DFT results

Formula & System & Method & Remark & Energy referenced to the wurtzite polymorph [meV per formula unit] \\
\hline
Zn/Hf co-doped rocksalt AlN with 8.33% Zn and 8.33% Hf on the cation sites & no applied stress, one SQS realization with cell contents Al40Zn4Hf4N48 & DFT-PBEsol & the same calculation in r2SCAN+rVV10 missed its lab check & 202.5 \\
Ca/Ti co-doped rocksalt GaN with 4.17% Ca and 4.17% Ti on the cation sites & no applied stress, one SQS realization with cell contents Ga44Ca2Ti2N48 & HSE06 on r²SCAN+rVV10 geometries & the same calculation in r2SCAN+rVV10 missed its lab check & 822.6 \\
rock salt GaN with Dy on 16.7% of the cation sites & stress-free, one quasi-random Ga40Dy8N48 cell & r²SCAN+rVV10 & this method missed its lab check & 630.7 \\
zinc blende GaN with Ca on 25% of the cation sites and Ti on 25% of the cation sites & stress-free, one quasi-random Ga24Ca12Ti12N48 cell & DFT (r2SCAN) & not checked against measurements & 113.8 \\